Simulation summary

Within PBE, GeSi3 (R3m) (+1% equibiaxial strain in (0001)) is found to have an E(ε) − E(0) of 2.558 meV atom⁻¹ and an average in-plane stress (σ_xx + σ_yy)/2 (tensile > 0) of 1.904 GPa.

MgZnAl4O8 (F-43m) (-2% [001] uniaxial strain) was studied in PBE, where its E(ε) − E(0) equals 2.053 meV atom⁻¹ and its axial stress under uniaxial loading (tensile positive) equals -3.192 GPa.